Calculated properties

compound, case, method, remark, result
bare W(110), "reaction CHO2* → CHO* + O* at a full inhibitor layer of HCOOH (bound by HCOOH → CHO2* + ½ H2; 7.4 per nm²), 1.48 nm² cell", RPBE//r2SCAN+rVV10, r2SCAN+rVV10 missed its lab check on layers' densities and losses; the products may lie far above their lowest places, "reaction energy ΔE, products in the adsorbed state 1.72 eV"
HCO(ads) → CO(ads) + H(ads) on Si-terminated NbSi2(10-12), -, rev-vdW-DF2, not checked against measurements, reaction energy at infinite separation of the adsorbed species -0.23 eV
Rh(CH3NC(CH3)NCH2)* → Rh* + CH3NC(CH3)NCH2* on Rh(111), -, rev-vdW-DF2, this method puts whole depositions too far uphill, reaction energy at infinite separation of the adsorbed species 0.02 eV
reaction Hf(N(CH3)2)2(NH2)* → Hf(N(CH3)2)2(NH)* + H* on Hf/N-terminated HfN(100), -, rev-vdW-DF2, this method puts whole depositions too far uphill; the program warned about an electronic state, reaction energy at infinite separation of the adsorbed species -0.58 eV
the reaction SiHF2* → SiHF* + F* on Ir(111), -, rev-vdW-DF2, not checked against measurements, reaction energy at infinite separation of the adsorbed species 1.03 eV
reaction Mo(CH3C(CH2)(CH3)N)((CH3)3CN)(N(CH3)2)2* → Mo((CH3)3CN)(N(CH3)2)2* + CH3C(CH2)(CH3)N* on Si-terminated hexagonal MoSi2(10-11), -, rev-vdW-DF2, this method puts whole depositions too far uphill, reaction energy at infinite separation of the adsorbed species -0.64 eV
(110) surface of tantalum carrying 0.8 Cl per nm² on the terrace, "etch step *TaCl3 + *Cl → TaCl4(g) (the Ta is an adatom, and takes Cl from the terrace), 1.23 nm² cell", rev-vdW-DF2//r2SCAN+rVV10, not checked against measurements; the open-shell product is less sure, reaction energy to the separated products 5.18 eV
RhH(PF3)4* dissociation into RhH(PF3)3* and PF3* on the Al/Rh-terminated RhAl(110) surface, -, RPBE//rev-vdW-DF2, this method puts whole depositions too far uphill, reaction energy at infinite separation of the adsorbed species -2.13 eV
organosilicate glass (SiCOH) with 25% of the bridging O atoms replaced by CH2 (Si32C16O48H32 supercell), "reaction Si-O + HBr → Si-Br + H-O of one molecule with one Si-O bond, at one 1.6 Å bond picked as typical, with the attacked Si bonded to 4 O, and the leaving O to 2 Si at an angle of 158° to the bond", r2SCAN+rVV10, this method missed its lab check on reaction energies; the glass is a bond-switching model; the attacked bond doesn't fully break, energy of the product minus that of the free molecule plus the empty glass 1.17 eV
bare Mo(110), "reaction WCl4* → WCl3* + Cl* (further dissociation; following WCl5 → WCl4* + Cl*; the grafted W is bonded to four Mo of the surface), 1.12 nm² cell", r2SCAN+rVV10, not checked against measurements; other bonds change too, energy change of the reaction -0.44 eV
amorphous HfO2 with an unpassivated surface, "ligand transfer O* + NbCl5 → O-NbCl4* + Cl*, which hands Cl to a top Hf atom (originally bonded to 5 O), 1.19 nm² cell", ωB97M-V//r2SCAN+rVV10, not checked against measurements; one patch of a glass that a learned potential made; the ligand ends on another atom, "lowest reaction energy found among the sites, separated reactants to product -4.14 eV"
H-terminated Si(110) except at the reaction site, "reaction PH2C(CH3)3(g) → PH2* + C(CH3)3* (dissociative adsorption) at two bonded surface atoms (bare Si and bare Si), 1.25 nm² cell", rev-vdW-DF2//r2SCAN+rVV10, not checked against measurements, ΔE_rxn from the separated reactants to the product -1.81 eV
elementary step SiI3N(C(CH3)(NCH3))(CH3)* → SiI2N(C(CH3)(NCH3))(CH3)* + I* on the nickel-terminated (100) surface of δ-Ni2Si (lattice parameters b < a < c), -, optB88-vdW//rev-vdW-DF2, "not checked against measurements; a lower, chelated state may have been missed", reaction energy at infinite separation of the adsorbed species -1.95 eV
a-Al2O3 with an OH site density of 7.2 sites/nm², "reaction O-H* + MoCl5 → O-MoCl4* + HCl at a full inhibitor layer of butanoic acid (bound by nPrCOOH + OH* → C4H7O2* + H2O; 4.5 per nm²), less one molecule per cell,, 1.11 nm² cell", r2SCAN+rVV10, "not checked against measurements; a surface atom is drawn up, over an unknown barrier; one patch of a glass that a learned potential made; the reference layer relaxed to a lower form; the separated products may be too high; the slab has a lower form", energy of the separated products relative to the separated reactants -0.09 eV
CH2OH* → CH2* + OH* on Si-terminated TaSi2(10-12), -, rev-vdW-DF2, not checked against measurements; the surface itself rearranges, reaction energy at infinite separation of the adsorbed species -1.20 eV
amorphous SiO2 with 4.1 OH per nm², "reaction [C5H13O2Si]* + Mo(PhEt)2 → [C5H13O2Si]Mo(PhEt)* + PhEt (Mo(PhEt)2 = bis(ethylbenzene)molybdenum) at a full inhibitor layer of trimethoxy(propyl)silane (bound by Si(nPr)(OMe)3 + H* → SiC5H13O2* + CH4O; 2.8 per nm²), 1.45 nm² cell", HSE06-D3(BJ)//r2SCAN+rVV10, not checked against measurements; one patch of a glass that a learned potential made; the slab has a lower form, energy of the separated products relative to the separated reactants 1.92 eV
"native oxide of tungsten, modeled as amorphous WO3 with 4.1 OH per nm²", "reaction O-H* + MoOCl4 → O-MoCl4(OH)*, 1.46 nm² cell", ωB97M-V//r2SCAN+rVV10, not checked against measurements; one patch of a glass that a learned potential made; other bonds change too, ΔEr for forming the adsorbed products from the non-interacting reactants 0.00 eV
adsorbate-free Si(001)-(2×1) with one P atom immediately below the reaction site, "reaction AsH3(g) → AsH2* + H* (dissociative adsorption) at the two atoms of one dimer (bare Si and bare Si), 2.36 nm² cell", RPBE//r2SCAN+rVV10, not checked against measurements, ΔE_rxn from the separated reactants to the product -1.87 eV
"amorphous Si3N4, surface groups: 4.3 NH2/nm² + 4.3 NH/nm²", "reaction CoCp(CO)2 → CoC7H5O2* (in which the surface's Si-N bond parts; CoCp(CO)2 = dicarbonyl(cyclopentadienyl)cobalt), 1.16 nm² cell", HSE06-D3(BJ)//r2SCAN+rVV10, not checked against measurements; its edge-sharing tetrahedra may be unusually reactive; one patch of a glass that a learned potential made; the slab has a lower form, "E(adsorbed products) − E(separated reactants), with the surface annealed -0.82 eV"
"SiH3SiH2* → SiH3* + SiH2* over the Si-terminated (011) facet of RhSi (MnP-type structure, b < a < c)", -, optB88-vdW//rev-vdW-DF2, not checked against measurements; an adsorbate has partly split, reaction energy at infinite separation of the adsorbed species -0.50 eV
the reaction SiClCH3* → CH3* + SiCl* on Si-terminated C49-TiSi2(021) (axes a < c < b), -, r2SCAN+rVV10//rev-vdW-DF2, not checked against measurements, reaction energy at infinite separation of the adsorbed species -0.48 eV
conversion of adsorbed CHC and adsorbed oxygen into adsorbed C2 and adsorbed OH on Cu(111), -, RPBE//rev-vdW-DF2, not checked against measurements, reaction energy at infinite separation of the adsorbed species 0.05 eV
the reaction Ru(tmm)* + O* → Ru(CH2C(CH)CH2)* + OH* on Ru(10-15), tmm: trimethylenemethane, RPBE//rev-vdW-DF2, this method puts whole depositions too far uphill, reaction energy at infinite separation of the adsorbed species 0.43 eV
dissociation of adsorbed Co(PF2) into adsorbed Co and adsorbed PF2 on the mixed Al/Co-terminated CoAl(110) surface, -, RPBE//rev-vdW-DF2, this method puts whole depositions too far uphill; may include the slab's own magnetism; the program warned about an electronic state, reaction energy at infinite separation of the adsorbed species -0.60 eV